First-principles data

AuBa<sub>2</sub>Rh (Amm2) by r2SCAN meta-GGA → Im ε<sub>inter</sub> at ħω = 0.5 eV 32, Im ε<sub>inter</sub> at ħω = 0.75 eV 31, Im ε<sub>inter</sub> at ħω = 1 eV 26, Im ε<sub>inter</sub> at ħω = 1.25 eV 21, Im ε<sub>inter</sub> at ħω = 1.5 eV 21, Im ε<sub>inter</sub> at ħω = 2 eV 15
LaPtTe (C2/m) by r2SCAN+rVV10 → Im ε<sub>inter</sub> at ħω = 0.5 eV 0.23, Im ε<sub>inter</sub> at ħω = 0.75 eV 1.9, Im ε<sub>inter</sub> at ħω = 1 eV 4.2, Im ε<sub>inter</sub> at ħω = 1.25 eV 6.6, Im ε<sub>inter</sub> at ħω = 1.5 eV 8.0, Im ε<sub>inter</sub> at ħω = 2 eV 13
Zn<sub>5</sub>Zr (P6/mmm) by r2SCAN meta-GGA → Im ε<sub>inter</sub> at ħω = 3 eV 15, Im ε<sub>inter</sub> at ħω = 5 eV 13
Ga<sub>3</sub>Sc<sub>2</sub>Zn<sub>2</sub> (Cmcm) by r2SCAN meta-GGA → Im ε<sub>inter</sub> at ħω = 3 eV 17, Im ε<sub>inter</sub> at ħω = 5 eV 10